Computed values

CaSeO3 in Pnma, No. 62 by DFT-r2SCAN => avg. Bader vol. (Ca) 12.1 Å3, avg. Bader vol. (Se) 14.2 Å3, avg. Bader vol. (O) 15.2 Å3
HfPu3Tl3S8 in R-3m, No. 166 by r2SCAN+rVV10 => avg. Bader vol. (Tl) 30.8 Å3, avg. Bader vol. (Pu) 20.5 Å3, avg. Bader vol. (Hf) 12.6 Å3, avg. Bader vol. (S) 29.4 Å3
NbSr7Si2N9 in P2_1/m, No. 11 by DFT-r2SCAN => avg. Bader vol. (Sr) 17.8 Å3, avg. Bader vol. (Nb) 12.3 Å3, avg. Bader vol. (Si) 3.6 Å3, avg. Bader vol. (N) 18.6 Å3
GaLi3K2O4 in P2_1/c, No. 14 by DFT-r2SCAN => avg. Bader vol. (K) 17.9 Å3, avg. Bader vol. (Li) 3.0 Å3, avg. Bader vol. (Ga) 9.1 Å3, avg. Bader vol. (O) 17.1 Å3
Sr4Pt3Cu in Pmm2 by DFT-r2SCAN => avg. Bader vol. (Sr) 20.4 Å3, avg. Bader vol. (Pt) 34.9 Å3, avg. Bader vol. (Cu) 27.6 Å3
GaCa3Na3Sb4 in P6_3mc, No. 186 by r2SCAN+rVV10 => avg. Bader vol. (Na) 11.1 Å3, avg. Bader vol. (Ca) 15.9 Å3, avg. Bader vol. (Ga) 18.5 Å3, avg. Bader vol. (Sb) 55.7 Å3
Al2NiTb in Cmcm, No. 63 by DFT-r2SCAN => avg. Bader vol. (Tb) 17.9 Å3, avg. Bader vol. (Ni) 26.4 Å3, avg. Bader vol. (Al) 13.4 Å3
Ni9Sc2Sr in R-3m, No. 166 by DFT-r2SCAN => avg. Bader vol. (Sr) 15.4 Å3, avg. Bader vol. (Sc) 10.8 Å3, avg. Bader vol. (Ni) 14.1 Å3
Al3Zn4AgSr2 in P-4m2, No. 115 by DFT-r2SCAN => avg. Bader vol. (Sr) 19.5 Å3, avg. Bader vol. (Ag) 23.6 Å3, avg. Bader vol. (Zn) 23.4 Å3, avg. Bader vol. (Al) 18.0 Å3
Mg2Ag2TeO6 in C2/m, No. 12 by DFT-r2SCAN => avg. Bader vol. (Ag) 23.3 Å3, avg. Bader vol. (Mg) 4.7 Å3, avg. Bader vol. (Te) 8.5 Å3, avg. Bader vol. (O) 14.5 Å3
Cu2Sc in I4/mmm, No. 139 by DFT-r2SCAN => avg. Bader vol. (Sc) 10.7 Å3, avg. Bader vol. (Cu) 16.9 Å3
C14H12F2N4S2 in P-1, No. 2 by r2SCAN+rVV10 => avg. Bader vol. (C) 9.0 Å3, avg. Bader vol. (H) 6.2 Å3, avg. Bader vol. (N) 14.7 Å3, avg. Bader vol. (S) 25.0 Å3, avg. Bader vol. (F) 15.1 Å3
Ca8BiAs5 in I-4 by r2SCAN+rVV10 => avg. Bader vol. (Ca) 14.7 Å3, avg. Bader vol. (Bi) 46.6 Å3, avg. Bader vol. (As) 40.2 Å3
Y3Ni2Si3 in Cmcm by DFT-r2SCAN => avg. Bader vol. (Y) 15.3 Å3, avg. Bader vol. (Ni) 16.9 Å3, avg. Bader vol. (Si) 22.0 Å3
CrTl2Br4 in I4/mmm, No. 139 by r2SCAN+U+rVV10 => avg. Bader vol. (Tl) 33.0 Å3, avg. Bader vol. (Cr) 11.6 Å3, avg. Bader vol. (Br) 34.8 Å3
V2O3F2 in P-1, No. 2 by r2SCAN+U => avg. Bader vol. (V) 7.0 Å3, avg. Bader vol. (O) 12.1 Å3, avg. Bader vol. (F) 12.3 Å3